Calculated properties

- CdMg3O4 (Pm-3m, no. 221): MACE-MPA-0 (machine-learned potential) volume 11.0 Å³ per atom
- wurtzite ZnTe (P63mc): DFT (LDA) lattice constant a 4.234 Å, lattice constant c 6.978 Å, density 5.915 g/cm³, mean distance to the nearest neighbour 2.600 Å, shortest distance between two atoms 2.600 Å; vs observed: a = 4.31, c = 7.09 Å (hexagonal high-temperature form, high-temperature form, above 430 C); ZnTe (F-43m): density = 5.7 g/cm³ (300 K)
- Pb3SnTe4 (Pm-3m, no. 221): r2SCAN+rVV10 (remark: doubtful: the gap is so narrow that the bands may be inverted) hole mass (harmonic mean over directions) 0.030 m_e
- tetragonal zirconium dioxide(100), 3.6 Å film: DFT-PBE (remark: doubtful: it includes the strain energy of another functional's geometry) surface energy 0.76 J/m²; vs observed: ZrO2 (tetragonal, P42/nmc): mean surface energy = 0.9 J/m² (nanostructure, surface enthalpy, nanocrystalline samples, area from XRD crystallite size, oxide melt solution calorimetry)